First-principles data

## K2InBiCl6 (space group R3), Sr substituting for K (site 2 of 2), 1 in 8
r2SCAN results
substitution energy: -0.38 eV

## PdAl2 (space group Fm-3m), Pb substituting for Al, 1 in 32
PET-OMat-S (machine-learned potential) results
substitution energy: 1.34 eV